Calculated properties

| compound | symmetry | functional | incompressibility [GPa] |
|---|---|---|---|
| orthorhombic Ti₃Mo intermetallic | Amm2 | DFT (PBEsol) | 140 |
| tetragonal CsRbLi₂Se₂ (cesium rubidium lithium selenide) | P4mm | PET-OMat-S (machine-learned potential) | 18 |
| tetragonal SrGaAlTe₄ (strontium gallium aluminum telluride) | P4/nbm | DFT (PBEsol) | 28 |
| ZrNiAs | P63/mmc | HSE06 hybrid DFT | 167 |